Calculated properties

Formula, Space group, Theory, Remark, Result
CaYPt₂Ga₂, P3̄m1, r2SCAN, -, electronic DOS at the Fermi energy 0.55 per eV per atom
Ti2Pt, I4/mmm, r2SCAN, "metallic, and in good metals electrons carry most of the heat", electronic contribution to the thermal conductivity at room temperature (Wiedemann–Franz law) 38 W/m-K; B/G ratio 2.21; longitudinal wave speed c_L 5.24 km/s; speed of sound (transverse waves) 2.79 km/s; v_m 3.11 km/s; T_D 369 K; glass limit of κ_lat 0.95 W/m-K
Lu₃Mg₂VS₈, R3̄m, r2SCAN, -, V/N 22.4 Å^3/atom
Sc₂MgRh₄Ga, R3̄m, r2SCAN, -, optical reflectivity R at 450 nm 45 %; optical reflectivity R at 550 nm 42 %; optical reflectivity R at 633 nm 57 %; optical reflectivity R at 650 nm 58 %
CdAl₂Se₂S₂, C2, r2SCAN, -, splitting of the top two valence bands 0.09 eV
NaTlV₂Cl₈, R3̄, r²SCAN+U+rVV10, -, CBM effective mass 9.30 m_e
Ag2HfTi2S6, P-31m, r2SCAN, -, largest sphere-integrated spin magnetisation 0.63 Bohr magnetons
Sc₃Ga₃Al₂, Cmcm, r2SCAN, "metallic, and in good metals electrons carry most of the heat", B/G ratio 1.70; longitudinal wave speed c_L 5.97 km/s; speed of sound (transverse waves) 3.43 km/s; v_m 3.81 km/s; T_D 428 K; glass limit of κ_lat 1.0 W/m-K
AcHS, P63/mmc, HSE06, -, calculated smallest direct gap 3.56 eV; calculated SOC-corrected band gap 3.30 eV; calculated smallest direct gap including spin–orbit coupling (SOC) 3.56 eV
K₃SrAc₂O₆, C2/m, r2SCAN, -, Sr-site V_zz 6.43 ×10²¹ V/m²; strontium electric field gradient (EFG) asymmetry parameter 0.58; Sr quadrupolar coupling magnitude 47.4 MHz; maximum strontium nuclear quadrupole resonance (NQR) frequency 7.68 MHz; Ac-site V_zz 45.9 ×10²¹ V/m²; actinium electric field gradient (EFG) asymmetry parameter 0.32
Sc3NiRu2In3, P-62m, r2SCAN, -, imaginary dielectric function ε_2 (interband only) at 0.5 eV 100; imaginary dielectric function ε_2 (interband only) at 0.75 eV 74; imaginary dielectric function ε_2 (interband only) at 1 eV 29; imaginary dielectric function ε_2 (interband only) at 1.25 eV 23; imaginary dielectric function ε_2 (interband only) at 1.5 eV 19; imaginary dielectric function ε_2 (interband only) at 2 eV 17
EuPd2Al3, P6/mmm, r2SCAN, -, real part of the dielectric function at 633 nm -8.5; ε″(633 nm) 12